{"compound": "electron-impact fragmentation of ZrO(OH) gas into the positive ion ZrO⁺ and the negative ion OH⁻", "method": "CCSD(T)//ωB97X-D3(BJ)", "remark": "not checked against measurements", "Eth (thermochemical, 0 K) [eV]": 10.22}
{"compound": "gas-phase dissociative electron attachment e⁻ + SnMeCl2 → SnMeCl⁻ + Cl", "method": "CCSD(T)//ωB97X-D3(BJ)", "remark": "not checked against measurements", "Eth (thermochemical, 0 K) [eV]": 1.25}
{"compound": "gas-phase ion-pair formation e⁻ + Ta(NtBu)Br → TaBr⁻ + NtBu⁺ (rearranged) + e⁻", "method": "r²SCAN-D4//ωB97X-D3(BJ)", "remark": "not checked against measurements; a ground state's spin is unsure", "Eth (thermochemical, 0 K) [eV]": 10.67}
{"compound": "neutral loss of CO on electron ionization of gaseous Fe(C2H4)(CO)3 (products: Fe(C2H4)(CO)2⁺ + CO + 2 e⁻)", "method": "ωB97M-V//ωB97X-D3(BJ)", "remark": "not checked against measurements; far from the other functionals; a ground state's spin is unsure", "Eth (thermochemical, 0 K) [eV]": 7.39}
{"compound": "gas-phase electron–CF3OCHF2 collision process yielding the CHF2OCF2⁺ fragment ion, a neutral F atom and 2 free electrons", "system": "parent molecule: difluoromethyl trifluoromethyl ether", "method": "r²SCAN-D4//ωB97X-D3(BJ)", "Eth (thermochemical, 0 K) [eV]": 13.11}
{"compound": "gas-phase dissociative attachment (e + GeH(CF3) → CF3 + GeH⁻)", "method": "ωB97M-V//ωB97X-D3(BJ)", "remark": "not checked against measurements", "Eth (thermochemical, 0 K) [eV]": 1.68}
{"compound": "gas-phase dissociative electron attachment e⁻ + AlH(SMe) → AlH⁻ + SMe", "method": "r²SCAN-D4//ωB97X-D3(BJ)", "remark": "not checked against measurements", "Eth (thermochemical, 0 K) [eV]": 2.24}
{"compound": "C2H4 + F⁺ + 2e⁻ channel in the electron ionization of gas-phase CH2FCH2", "system": "parent molecule: 2-fluoroethyl radical", "method": "PBE0-D3(BJ)//ωB97X-D3(BJ)", "remark": "not checked against measurements", "Eth (thermochemical, 0 K) [eV]": 19.58}
{"compound": "gas-phase reaction e + CH2FCHF2 → CH2F⁺ + CHF2 + 2e", "system": "parent molecule: 1,1,2-trifluoroethane", "method": "PBE0-D3(BJ)//ωB97X-D3(BJ)", "Eth (thermochemical, 0 K) [eV]": 12.97}
{"compound": "gas-phase ion-pair dissociation e⁻ + MoS2 → MoS⁺ + S⁻ + e⁻", "method": "ωB97M-V//ωB97X-D3(BJ)", "remark": "not checked against measurements", "Eth (thermochemical, 0 K) [eV]": 9.70}
{"compound": "the gas-phase dissociative electron attachment e⁻ + FeOF → FeF + O⁻", "method": "PBE0-D3(BJ)//ωB97X-D3(BJ)", "remark": "not checked against measurements; a ground state's spin is unsure", "Eth (thermochemical, 0 K) [eV]": 2.90}
{"compound": "gas-phase dissociative electron attachment e⁻ + AlMe3(CO) → AlMe3⁻ + CO", "method": "CCSD(T)//ωB97X-D3(BJ)", "remark": "not checked against measurements", "Eth (thermochemical, 0 K) [eV]": 0.31}
{"compound": "gas-phase dissociative ionization e⁻ + c-C3F6 → C3F5⁺ (SMILES F[C]1C(F)(F)C1(F)F) (rearranged) + F + 2 e⁻", "system": "parent molecule: hexafluorocyclopropane", "method": "CCSD(T)//ωB97X-D3(BJ)", "Eth (thermochemical, 0 K) [eV]": 11.64}
{"compound": "the gas-phase dissociative ionization e⁻ + SiH2(OEt)2 → SiH(OEt)2⁺ + H + 2 e⁻", "method": "r²SCAN-D4//ωB97X-D3(BJ)", "remark": "not checked against measurements", "Eth (thermochemical, 0 K) [eV]": 10.11}
{"compound": "gas-phase dissociative ionization e⁻ + CH2=CMeCOOMe → CH3OCO + CH3CCH2⁺ + 2 e⁻", "system": "parent molecule: methyl methacrylate", "method": "B2GP-PLYP-D3(BJ)//ωB97X-D3(BJ)", "remark": "this method's mean absolute error is over its lab check's limit", "Eth (thermochemical, 0 K) [eV]": 11.76}
{"compound": "the gas-phase dissociative electron attachment e⁻ + VCp → V⁻ + Cp", "method": "PBE0-D3(BJ)//ωB97X-D3(BJ)", "remark": "not checked against measurements", "Eth (thermochemical, 0 K) [eV]": 3.12}
{"compound": "the gas-phase dissociative ionization e⁻ + Si2HCl5 → SiCl3SiHCl⁺ (rearranged) + Cl + 2 e⁻", "system": "parent molecule: pentachlorodisilane", "method": "ωB97M-V//ωB97X-D3(BJ)", "remark": "not checked against measurements", "Eth (thermochemical, 0 K) [eV]": 12.07}
{"compound": "the gas-phase dissociative electron attachment e⁻ + HfCl(NH2) → Hf(NH2) + Cl⁻", "method": "CCSD(T)//ωB97X-D3(BJ)", "remark": "not checked against measurements; the spin-orbit correction may lower a closed shell slightly too much", "Eth (thermochemical, 0 K) [eV]": 1.71}
{"compound": "the gas-phase dissociative ionization e⁻ + Ti(NCO)4 → Ti(NCO)3 + NCO⁺ + 2 e⁻", "method": "PBE0-D3(BJ)//ωB97X-D3(BJ)", "remark": "not checked against measurements", "Eth (thermochemical, 0 K) [eV]": 15.84}
{"compound": "gas-phase ion-pair formation e⁻ + Mg(OEt)2 → Mg(OEt)⁻ + OEt⁺ (rearranged) + e⁻", "method": "ωB97M-V//ωB97X-D3(BJ)", "remark": "not checked against measurements", "Eth (thermochemical, 0 K) [eV]": 9.02}
{"compound": "the gas-phase ion-pair formation e⁻ + SiF2(OtBu) → SiF2⁻ + OtBu⁺ (rearranged) + e⁻", "method": "B2GP-PLYP-D3(BJ)//ωB97X-D3(BJ)", "remark": "not checked against measurements", "Eth (thermochemical, 0 K) [eV]": 8.59}
{"compound": "gas-phase dissociative ionization e⁻ + ZnMe2(py) → ZnMe(py)⁺ + CH3 + 2 e⁻", "system": "py: pyridine", "method": "B2GP-PLYP-D3(BJ)//ωB97X-D3(BJ)", "remark": "not checked against measurements", "Eth (thermochemical, 0 K) [eV]": 7.60}
{"compound": "gas-phase electron–NiOCl collision process yielding the NiCl⁺ fragment ion, a neutral O atom and 2 free electrons", "method": "ωB97M-V//ωB97X-D3(BJ)", "remark": "not checked against measurements; unsure, as CCSD(T) disagrees", "Eth (thermochemical, 0 K) [eV]": 12.45}
{"compound": "gas-phase ion-pair formation e⁻ + SnCpCl3 → SnCl3⁻ + Cp⁺ + e⁻", "method": "r²SCAN-D4//ωB97X-D3(BJ)", "remark": "not checked against measurements", "Eth (thermochemical, 0 K) [eV]": 6.20}
{"compound": "gas-phase dissociative ionization e⁻ + TeH(NHMe) → Te(NHMe) + H⁺ + 2 e⁻", "method": "ωB97M-V//ωB97X-D3(BJ)", "remark": "not checked against measurements", "Eth (thermochemical, 0 K) [eV]": 15.99}
{"compound": "the gas-phase ion-pair formation e⁻ + Co(NMe2)2 → Co(NMe2)⁺ + NMe2⁻ + e⁻", "method": "B2GP-PLYP-D3(BJ)//ωB97X-D3(BJ)", "remark": "not checked against measurements", "Eth (thermochemical, 0 K) [eV]": 8.94}
{"compound": "gas-phase dissociative attachment (e + MoH(CO)3 → CO + MoH(CO)2⁻)", "method": "B2GP-PLYP-D3(BJ)//ωB97X-D3(BJ)", "remark": "not checked against measurements; a ground state's spin is unsure", "Eth (thermochemical, 0 K) [eV]": -0.11}
{"compound": "gas-phase negative ion formation via e⁻ + SnF3(OH) → SnF2(OH)⁻ + F", "method": "ωB97M-V//ωB97X-D3(BJ)", "remark": "not checked against measurements", "Eth (thermochemical, 0 K) [eV]": 0.85}
{"compound": "e + TaF5(pyridine) → TaF5⁻ + pyridine (dissociative attachment, gas phase)", "system": "py: pyridine", "method": "r²SCAN-D4//ωB97X-D3(BJ)", "remark": "not checked against measurements", "Eth (thermochemical, 0 K) [eV]": 0.39}
{"compound": "gas-phase dissociative attachment (e + W(CO)2(N2) → N2 + W(CO)2⁻)", "method": "r²SCAN-D4//ωB97X-D3(BJ)", "remark": "not checked against measurements", "Eth (thermochemical, 0 K) [eV]": -0.02}
{"compound": "gas-phase dissociative electron attachment e⁻ + LaCl3(NHMe2) → LaCl2(NHMe2) + Cl⁻", "method": "PBE0-D3(BJ)//ωB97X-D3(BJ)", "remark": "not checked against measurements", "Eth (thermochemical, 0 K) [eV]": 2.06}
{"compound": "the gas-phase dissociative ionization e⁻ + IrCp(CO)2 → IrCp(CO)⁺ + CO + 2 e⁻", "method": "PBE0-D3(BJ)//ωB97X-D3(BJ)", "remark": "not checked against measurements", "Eth (thermochemical, 0 K) [eV]": 10.04}